ωB97M-V//ωB97X-D3(BJ) predicts that the gas-phase dissociation La(NH2)(NEtMe)2 → La(NEtMe)2 + NH2 (remark: not checked against measurements) has a bond dissociation energy (BDE) at 0 K of 4.12 eV. r²SCAN-D4//ωB97X-D3(BJ) gives the gas-phase dissociation Sc(iPr)Cl2 → Sc(iPr)Cl + Cl (remark: not checked against measurements) a bond dissociation energy (BDE) at 0 K of 5.40 eV. CCSD(T)//ωB97X-D3(BJ) gives the gas-phase dissociation MoCl4(OMe) → MoCl4 + OCH3 (remark: not checked against measurements; some of this molecule's thresholds have a large triples correction) a bond dissociation energy (BDE) at 0 K of 2.42 eV. r²SCAN-D4//ωB97X-D3(BJ) gives the loss of C6H6 from Cr(C6H6)(CO)2 to give Cr(CO)2 in the gas phase (remark: not checked against measurements; a ground state's spin is unsure) a bond dissociation energy (BDE) at 0 K of 2.29 eV. CCSD(T)//ωB97X-D3(BJ) predicts that the gas-phase dissociation AlMe3(py) → AlMe3 + pyridine (py: pyridine) (remark: not checked against measurements) has a bond dissociation energy (BDE) at 0 K of 1.14 eV. CCSD(T)//ωB97X-D3(BJ) predicts that the gas-phase dissociation ScEt2(NH2) → ScEt2 + NH2 (remark: not checked against measurements) has a bond dissociation energy (BDE) at 0 K of 4.60 eV. CCSD(T)//ωB97X-D3(BJ) gives the loss of CO from Fe(CO)(NO)2 to give Fe(NO)2 in the gas phase (remark: not checked against measurements) a bond dissociation energy (BDE) at 0 K of 1.30 eV. r²SCAN-D4//ωB97X-D3(BJ) gives the gas-phase dissociation ZrPh(OMe)3 → ZrPh(OMe)2 + OCH3 (remark: not checked against measurements) a bond dissociation energy (BDE) at 0 K of 4.83 eV. CCSD(T)//ωB97X-D3(BJ) predicts that the gas-phase dissociation Si(iBu)F3 → Si(iBu)F2 + F (remark: not checked against measurements) has a bond dissociation energy (BDE) at 0 K of 7.12 eV. PBE0-D3(BJ)//ωB97X-D3(BJ) gives the gas-phase dissociation Ti(OMe)3(OSiMe3) → Ti(OMe)2(OSiMe3) + OCH3 (remark: not checked against measurements) a bond dissociation energy (BDE) at 0 K of 3.89 eV. CCSD(T)//ωB97X-D3(BJ) predicts that the gas-phase dissociation Co(EtCp)H → CoH + EtCp (remark: not checked against measurements; spin-contaminated) has a bond dissociation energy (BDE) at 0 K of 3.65 eV. r²SCAN-D4//ωB97X-D3(BJ) gives the gas-phase dissociation Co(MeCp)(C4H6) → Co(MeCp) + 1,3-C4H6 (ligand: butadiene) (remark: not checked against measurements) a bond dissociation energy (BDE) at 0 K of 3.25 eV.